Simulation summary

We ran DFT-r2SCAN on the niobium–indium complex (Nb_Sn–In_Sn) in rutile SnO₂ [P4₂/mnm] and found that its E(d = 4.76 Å) − E(nearest pair) for q = 0 (lowest found) is 0.40 eV.
When the cadmium–beryllium complex (Cd_Ga–Be_Ga) in gallium nitride (GaN) is calculated with DFT-r2SCAN, the E(d = 4.5 Å) − E(nearest pair) for q = -2 (lowest found) is -0.08 eV.
When the tungsten–fluorine complex (W_Hf–F_O) in monoclinic hafnium zirconium oxide (HfZrO₄) [Pc] (ordered alloy) is calculated with DFT-r2SCAN, the E(d = 3.55 Å) − E(nearest pair) for q = +3 (lowest found) is -0.18 eV, the E(d = 3.74 Å) − E(nearest pair) for q = +3 (lowest found) is -0.15 eV, the E(d = 4.45 Å) − E(nearest pair) for q = +3 (lowest found) is -0.14 eV, the E(d = 4.74 Å) − E(nearest pair) for q = +3 (lowest found) is -0.19 eV, the E(d = 4.77 Å) − E(nearest pair) for q = +3 (lowest found) is -0.23 eV and the E(d = 4.81 Å) − E(nearest pair) for q = +3 (lowest found) is -0.21 eV.
We ran DFT-r2SCAN on the vacancy–fluorine complex (Va_Y–F_O) in C-type Y₂O₃ and found that its E(d = 4.19 Å) − E(nearest pair) for q = -2 (lowest found) is 0.78 eV, its E(d = 4.33 Å) − E(nearest pair) for q = -2 (lowest found) is 0.61 eV and its E(d = 4.72 Å) − E(nearest pair) for q = -2 (lowest found) is 0.62 eV.
When the yttrium–nitrogen complex (Y_Zr–N_O) in monoclinic ZrO₂ [P2₁/c] is calculated with DFT-r2SCAN, the E(d = 4.63 Å) − E(nearest pair) for q = -2 (lowest found) is -0.17 eV and the E(d = 4.94 Å) − E(nearest pair) for q = -2 (lowest found) is -0.21 eV.
When the zinc–beryllium complex (Zn_In–Be_In) in indium phosphide (InP) is calculated with DFT-r2SCAN, the E(d = 5.91 Å) − E(nearest pair) for q = -2 (lowest found) is -0.12 eV.
When the yttrium–scandium complex (Y_Hf–Sc_Hf) in m-HfO₂ is calculated with DFT-r2SCAN, the E(d = 4.54 Å) − E(nearest pair) for q = -2 (lowest found) is -0.04 eV.
We ran DFT-r2SCAN on the bismuth–boron complex (Bi_Si–B_Si) in Si and found that its E(d = 3.85 Å) − E(nearest pair) for q = 0 (lowest found) is 0.18 eV, its E(d = 4.52 Å) − E(nearest pair) for q = 0 (lowest found) is 0.31 eV and its E(d = 5.45 Å) − E(nearest pair) for q = 0 (lowest found) is 0.33 eV.
When the sulfur–aluminum complex (S_Ge–Al_Ge) in Ge is calculated with DFT-r2SCAN, the E(d = 4.01 Å) − E(nearest pair) for q = +1 (lowest found) is 0.70 eV, the E(d = 4.71 Å) − E(nearest pair) for q = +1 (lowest found) is 0.78 eV and the E(d = 5.68 Å) − E(nearest pair) for q = +1 (lowest found) is 0.82 eV.
We ran DFT-r2SCAN on the aluminum–aluminum complex (Al_C–Al_C) in cubic diamond (C) and found that its E(d = 2.52 Å) − E(nearest pair) for q = -2 (lowest found) is -3.20 eV, its E(d = 2.95 Å) − E(nearest pair) for q = -2 (lowest found) is -3.38 eV and its E(d = 3.56 Å) − E(nearest pair) for q = -2 (lowest found) is -3.16 eV.
We ran DFT-r2SCAN on the scandium–scandium complex (Sc_Al–Sc_Al) in aluminum nitride (AlN) and found that its E(d = 4.37 Å) − E(nearest pair) for q = 0 (lowest found) is -0.02 eV.
We ran DFT-r2SCAN on As on Ge's site next to N on O's site in rutile GeO2 [P42/mnm] and found that its E(d = 3.35 Å) − E(nearest pair) for q = 0 (lowest found) is 0.59 eV, its E(d = 3.45 Å) − E(nearest pair) for q = 0 (lowest found) is 0.54 eV, its E(d = 3.93 Å) − E(nearest pair) for q = 0 (lowest found) is 0.62 eV, its E(d = 4.33 Å) − E(nearest pair) for q = 0 (lowest found) is 0.50 eV and its E(d = 4.41 Å) − E(nearest pair) for q = 0 (lowest found) is 0.57 eV.
We ran DFT-r2SCAN on the potassium–fluorine complex (K_Sn–F_O) in romarchite (SnO) and found that its E(d = 4.24 Å) − E(nearest pair) for q = 0 (lowest found) is 0.41 eV and its E(d = 4.41 Å) − E(nearest pair) for q = 0 (lowest found) is 0.24 eV.
When the phosphorus–phosphorus complex (P_Te–P_Te) in zinc telluride (ZnTe) is calculated with DFT-r2SCAN, the E(d = 6.11 Å) − E(nearest pair) for q = -2 (lowest found) is -0.11 eV.
When the boron–arsenic complex (B_Si–As_Si) in 4H-SiC is calculated with DFT-r2SCAN, the E(d = 4.36 Å) − E(nearest pair) for q = 0 (lowest found) is 0.20 eV.
When the silicon–indium complex (Si_Zn–In_Zn) in zinc oxide (ZnO) is calculated with DFT-r2SCAN, the E(d = 4.56 Å) − E(nearest pair) for q = +3 (lowest found) is -0.27 eV.